r2SCAN gives CsYMg₈ (C2/m, monoclinic) a density of states within about 0.2 eV of the Fermi level of 0.760 states/eV per atom.

LDA predicts that Bi₂Mn₂O₃Se₂ (I4/mmm, tetragonal) (remark: not the ground state) has a density of states within about 0.2 eV of the Fermi level of 0.431 states/eV per atom, a spin polarisation near the Fermi level of -8.19 % and a largest spin moment on one atom of 3.597 μB.

LDA predicts that ZrRu₂Nb₂N₅ (Imm2, orthorhombic) has a density of states within about 0.2 eV of the Fermi level of 0.522 states/eV per atom.

LDA predicts that HfZr₂C₂N (P3m1, trigonal) has a density of states within about 0.2 eV of the Fermi level of 0.172 states/eV per atom.

PBEsol gives TiMoCN (R3m, rhombohedral) a density of states within about 0.2 eV of the Fermi level of 0.390 states/eV per atom and a mean Fermi velocity of 5.229 10⁵ m/s.

PBEsol predicts that NbWMo (P3m1, trigonal) (at 4 GPa) has a density of states within about 0.2 eV of the Fermi level of 0.481 states/eV per atom and a mean Fermi velocity of 8.106 10⁵ m/s.

PBEsol predicts that ScZrPt₄ (F-43m, cubic) has a density of states within about 0.2 eV of the Fermi level of 0.696 states/eV per atom.

PBE predicts that CoBi₂GeO₆ (R3, rhombohedral) (-2.25% biaxial strain in the (0001) plane) has a density of states within about 0.2 eV of the Fermi level of 0.629 states/eV per atom, a spin polarisation near the Fermi level of -99.92 % and a largest spin moment on one atom of 2.480 μB.

PBE+D3(BJ) gives Zr₄C₃ (R-3m, rhombohedral) (on the lattice of Nb4C3) a density of states within about 0.2 eV of the Fermi level of 0.360 states/eV per atom.

r2SCAN+D3(BJ) gives CsAg2SbTe4 (I-42m) (remark: doubtful) a density of states within about 0.2 eV of the Fermi level of 0.043 states/eV per atom.

PBEsol gives δ-TiCu a density of states within about 0.2 eV of the Fermi level of 1.242 states/eV per atom and a mean Fermi velocity of 3.833 10⁵ m/s.

PBEsol gives Au₂PdIn (P4/mmm, tetragonal) a density of states within about 0.2 eV of the Fermi level of 0.423 states/eV per atom and a mean Fermi velocity of 7.042 10⁵ m/s.

PBE predicts that IrCoAl2 (P4/mmm) (+3.6% uniaxial strain along [001]) has a density of states within about 0.2 eV of the Fermi level of 0.325 states/eV per atom, a mean Fermi velocity of 4.399 10⁵ m/s, a spin polarisation near the Fermi level of 45.69 % and a largest spin moment on one atom of 0.380 μB.

PBEsol gives BaAl₂SnO₆ (P4/mmm, tetragonal) a density of states within about 0.2 eV of the Fermi level of 0.189 states/eV per atom.

LDA (VWN) gives Nb₂CIn MAX phase a density of states within about 0.2 eV of the Fermi level of 0.463 states/eV per atom.

PBE predicts that Mn₂CoNiSb₂ (R3m, rhombohedral) has a density of states within about 0.2 eV of the Fermi level of 0.360 states/eV per atom, a spin polarisation near the Fermi level of 95.20 % and a largest spin moment on one atom of 3.335 μB.